yttrium bismuth selenide Y2BiSe4 [Imma], (010) face
functional: r²SCAN
surface energy: 0.3 J/m²

zinc nickel oxide ZnNiO2 [R-3m], temperature: 300
functional: r²SCAN+U
remark: without scattering by spins
lattice thermal conductivity in its best direction at 300 K by the Boltzmann equation in r2SCAN+U: 12.36 W/(m K)
mean lattice thermal conductivity with one isotope of each element at 300 K by the Boltzmann equation in r2SCAN+U: 12.60 W/(m K)
lattice thermal conductivity along a at 300 K by the Boltzmann equation in r2SCAN+U: 12.32 W/(m K)
lattice thermal conductivity along b at 300 K by the Boltzmann equation in r2SCAN+U: 12.32 W/(m K)
lattice thermal conductivity along c at 300 K by the Boltzmann equation in r2SCAN+U: 12.36 W/(m K)

lithium hafnium aluminum carbide LiHf3AlC4 [R3m]
functional: r²SCAN
magnetic moment: 0.0 μB per atom

RbAlGeSiO6 [I41/a]
functional: r²SCAN
magnetic moment: 0.0 μB per atom

lead selenide PbSe3 [P-421m]
functional: HSE06 with spin-orbit coupling where it matters, over all directions
electron effective mass: 0.16 electron masses

thallium vanadium oxide Tl3VO4 [Imm2]
functional: r²SCAN
electronic permittivity by r2SCAN: 5.49

TlCuHfTe3 [P21/m], temperature: 600, bands: hse06, carriers: electrons, doping: 19
functional: r²SCAN's bands fitted to HSE06's (with spin-orbit coupling)
band gap of the bands used, in HSE06 with spin-orbit coupling: 0.50 eV

In4Te2S [R-3m]
functional: r²SCAN+rVV10
computed band gap: 0.0 eV

magnesium scandium chromium sulfide MgScCrS4 [Imma]
functional: r²SCAN
depth of absorption at 30.4 nm by TDDFT: 37.2 nm
depth of absorption at 58.4 nm by TDDFT: 14.9 nm
reflectance at 30.4 nm by TDDFT: 0.24 %
reflectance at 58.4 nm by TDDFT: 10.9 %
depth of absorption at 30.4 nm over that at 58.4 nm: 2.5

sodium calcium gallium phosphide NaCaGa4P4 [P-3m1], spin-orbit: if heavy
functional: r²SCAN
logarithmic mean energy of the phonons that couple in r2SCAN, with any correction for spin-orbit coupling: 19.2 meV
London penetration depth without defects in r2SCAN, with any correction for spin-orbit coupling: 111 nm
coherence length without defects in r2SCAN, with any correction for spin-orbit coupling: 153 nm
spread of the superconducting gap over the Fermi surface in r2SCAN, with any correction for spin-orbit coupling: 22 %
product of λ and the phonons' mean square energy in r2SCAN, with any correction for spin-orbit coupling: 268 meV²

Mo4TcSiB2 [Amm2]
functional: anisotropic Eliashberg theory in r²SCAN
superconducting temperature by anisotropic Eliashberg theory in r2SCAN, with any correction for spin-orbit coupling: 8.4 K

mercury platinum telluride HgPt2Te3 [P-3m1]
functional: r²SCAN+rVV10
volume: 25 Å³ per atom

AcZn2 [P63/mmc]
functional: r²SCAN
bulk modulus: 52 GPa

GaSiPSe [R3m]
functional: r²SCAN+rVV10
shear modulus: 25 GPa
Young's modulus: 62 GPa

Ni7O10 [P2/m]
functional: r²SCAN+U
formation energy: -1.0 eV per atom

yttrium magnesium aluminum carbide YMg3Al5C6 [Cm]
functional: r²SCANh
computed band gap: 2.1 eV

barium oxide Ba3O [P63/mcm]
functional: r²SCAN+rVV10, from the Fermi surface
mean plasma frequency: 2.20 eV

BeZnSnGeAs4 [I-4], (121) face
functional: r²SCAN
surface energy: 0.9 J/m²

KCa3N12 [P6/mmm]
functional: r²SCAN
volume: 13 Å³ per atom

Zn2AsN3 [Cmc21], carriers: electrons
functional: a thermal average over PBEsol's bands (fitted to HSE06's)
electrons' conductivity mass on HSE06's bands: 0.235 mₑ

Cs4NaLu3Ta2O12 [P21212]
functional: r²SCANh
electronic permittivity: 3.32
lowest optical vibration at Γ: 9 cm⁻¹
highest vibration at Γ, with the longitudinal shift: 723 cm⁻¹

SrPbLa2Ni2Ru2O12 [P1]
functional: r²SCAN
formation energy: -2.1 eV per atom

Ag3PTe4 [Pmn21]
functional: r²SCAN+rVV10
formation energy: 0.0 eV per atom

K4GeTe4 [P-43n], temperature: 300
functional: Boltzmann equation in PET-MAD, on a structure that the potential relaxed and DFT didn't
share of the lattice thermal conductivity that is tunnelling between modes at 300 K by the Boltzmann equation in a learned potential: 33.68 %
share of the heat-carrying phonons' scattering that is by four-phonon collisions at 300 K by the Boltzmann equation in a learned potential: 8.0 %
free path beyond which half of the heat is carried at 300 K by the Boltzmann equation in a learned potential: 18.3 nm
lattice thermal conductivity along a at 300 K by the Boltzmann equation in a learned potential: 0.45 W/(m K)
lattice thermal conductivity along b at 300 K by the Boltzmann equation in a learned potential: 0.45 W/(m K)
lattice thermal conductivity along c at 300 K by the Boltzmann equation in a learned potential: 0.45 W/(m K)